compound & symmetry & theory & result \\
\hline
MnPb$_2$TlCl$_8$ & P2/m, #10 & r2SCAN+U+rVV10 & mean Tl Bader volume 24.2 Å3; mean Pb Bader volume 24.0 Å3; mean Mn Bader volume 11.5 Å3; mean Cl Bader volume 31.8 Å3 \\
NbTi$_2$Si & P4/mmm, #123 & DFT-r2SCAN & mean Ti Bader volume 11.3 Å3; mean Nb Bader volume 19.0 Å3; mean Si Bader volume 21.3 Å3 \\
Mn$_3$Sr$_4$O$_{10}$ & I4/mmm, #139 & r2SCAN+U & mean Sr Bader volume 15.2 Å3; mean Mn Bader volume 6.5 Å3; mean O Bader volume 11.9 Å3 \\
NaBiPo2 & R-3m & r2SCAN+rVV10 & mean Na Bader volume 10.6 Å3; mean Bi Bader volume 28.4 Å3; mean Po Bader volume 49.7 Å3 \\
TlBiSe$_2$O$_8$ & R-3, #148 & DFT-r2SCAN & mean Tl Bader volume 29.5 Å3; mean Bi Bader volume 17.9 Å3; mean Se Bader volume 8.5 Å3; mean O Bader volume 16.8 Å3 \\
Al$_2$Pd$_7$Si$_2$ & Imm2, #44 & DFT-r2SCAN & mean Pd Bader volume 18.0 Å3; mean Al Bader volume 6.1 Å3; mean Si Bader volume 11.0 Å3 \\
SnFeYLa$_2$ & P4/mmm, #123 & DFT-r2SCAN & mean La Bader volume 25.2 Å3; mean Y Bader volume 18.9 Å3; mean Fe Bader volume 19.9 Å3; mean Sn Bader volume 48.6 Å3 \\
BaNaAs & P-62m, #189 & r2SCAN+rVV10 & mean Na Bader volume 10.7 Å3; mean Ba Bader volume 30.6 Å3; mean As Bader volume 48.2 Å3 \\
Zr$_5$Sc$_7$ & Cm, #8 & DFT-r2SCAN & mean Sc Bader volume 17.1 Å3; mean Zr Bader volume 33.3 Å3 \\
Cr$_9$Sr$_6$O$_2$S$_{22}$ & R-3, #148 & DFT-r2SCAN & mean Sr Bader volume 18.9 Å3; mean Cr Bader volume 9.2 Å3; mean O Bader volume 16.2 Å3; mean S Bader volume 26.2 Å3 \\
Mg3Cr2O8 & C2221 & r2SCAN+U & mean Mg Bader volume 4.6 Å3; mean Cr Bader volume 7.5 Å3; mean O Bader volume 14.1 Å3 \\
La$_4$GeAs$_2$ & I-42d, #122 & r2SCAN+rVV10 & mean La Bader volume 24.3 Å3; mean Ge Bader volume 33.7 Å3; mean As Bader volume 32.9 Å3 \\
InMgLa & P-62m, #189 & DFT-r2SCAN & mean La Bader volume 27.0 Å3; mean Mg Bader volume 10.8 Å3; mean In Bader volume 48.3 Å3 \\
InMgKCl$_4$ & P2$_1$/m, #11 & r2SCAN+rVV10 & mean K Bader volume 21.3 Å3; mean Mg Bader volume 5.8 Å3; mean In Bader volume 30.9 Å3; mean Cl Bader volume 35.9 Å3 \\
Co$_6$W$_7$ & R-3m, #166 & DFT-r2SCAN & mean W Bader volume 14.8 Å3; mean Co Bader volume 10.9 Å3 \\
Sr2PdCuGa4 & Amm2 & DFT-r2SCAN & mean Sr Bader volume 20.1 Å3; mean Pd Bader volume 22.7 Å3; mean Cu Bader volume 17.5 Å3; mean Ga Bader volume 22.6 Å3 \\